Simulation summary

We ran HSE06 on HfTiNb4 (C2/m) (2 + 2 superlattice) (remark: doubtful: this method may have relaxed the cell to another structure than the given one) and found that its volume is 19 Å³/atom. When Ge2AsP (Amm2) (3 + 3 superlattice) is calculated with PBEsol (remark: doubtful: the k-mesh, or the interpolation on it, may be too coarse), the density of states within about 0.4 eV of the Fermi level is 0.242 states/eV per atom. When Ni2GaSnAl (P2/m) (1 + 1 superlattice) is calculated with r²SCAN-L (remark: doubtful: it includes the strain energy of another functional's geometry), the formation energy is -0.3 eV/atom. We ran rSCAN on BeHgSiGeAs4 (I-4) (1 + 1 superlattice) (remark: doubtful: it includes the strain energy of another functional's geometry) and found that its formation energy is -0.1 eV/atom.